Computed values

2-atom Mo nanocluster on NH2- and H-functionalized Si(100)-(2×1) (one of each per dimer, all NH2 along one edge of the row), lowest-energy configuration found, surface reaction allowed
functional: HSE06+D3(BJ)//r2SCAN+rVV10
remark: the same calculation in r2SCAN+rVV10 missed its lab check; may include a change of the surface itself; an atom lies within the surface; includes the cost of raising sunken adatoms to the surface; it reacts with the surface, and a lower structure may well be missing
energy per atom to break the cluster up completely into isolated adatoms on the surface: 0.49 eV